Calculated properties

| crystal | space group | system | functional | result |
|---|---|---|---|---|
| GdSnC | #129 | in the GdSnO lattice | PBEsol | frequency of the lowest Γ-point optical mode (negative values denote imaginary frequencies) 58.15 cm-1 |
| Cd2Zn4Se3Te3 | #156 | - | PET-OMAD-S (machine-learned potential) | frequency of the lowest Γ-point optical mode (negative values denote imaginary frequencies) 18.41 cm-1; average κ_L at room temperature 3.325 W m⁻¹ K⁻¹; κ_ph(300 K) perpendicular to the c axis 3.631 W m⁻¹ K⁻¹; lattice thermal conductivity parallel to c (300 K) 2.714 W m⁻¹ K⁻¹; isotopically pure lattice thermal conductivity κ_pure at room temperature, averaged over x, y and z 3.384 W m⁻¹ K⁻¹ |